a-SiO2 with 1.4 free OH/nm², reaction Si* + 2 GaCl3(g) → [2 Ga in Si's place, with 2 Cl adsorbed]* + SiCl4(g) at a top Si atom (originally bonded to 4 O), simulation cell with a 1.45 nm² cross-section parallel to the surface by rev-vdW-DF2//r²SCAN+rVV10 (remark: not checked against measurements; a state may be metastable; another Si also takes a fifth neighbour, which the equation doesn't show; one patch of a glass that a learned potential made; the site is in a strained three-membered ring; the surface is metastable, as it has a lower form) -> energy change of the conversion reaction -0.01 eV
bare alpha-Al2O3(0001), reaction Al* + In(CH3)3(g) → [1 In in Al's place]* + Al(CH3)3(g) at a top Al atom (originally bonded to 3 O), simulation cell with a 1.37 nm² cross-section parallel to the surface by rev-vdW-DF2//r²SCAN+rVV10 (remark: not checked against measurements) -> energy change of the conversion reaction 3.16 eV
bare MnO(100) surface, reaction Mn* + AlCl3(g) → [1 Al in Mn's place, with 1 Cl adsorbed]* + MnCl2(g) at a top Mn atom (originally bonded to 5 O), simulation cell with a 1.35 nm² cross-section parallel to the surface by RPBE//r²SCAN+rVV10 (remark: not checked against measurements) -> energy change of the conversion reaction -1.09 eV
bare NiO(100), reaction Ni* + B(CH3)3(g) → [1 B in Ni's place, with 1 CH3 adsorbed]* + Ni(CH3)2(g) at a top Ni atom (originally bonded to 5 O), 1.38 nm² cell by HSE06-D3(BJ)//r²SCAN+rVV10 (remark: not checked against measurements; another spin state is close in energy) -> energy change of the conversion reaction 2.81 eV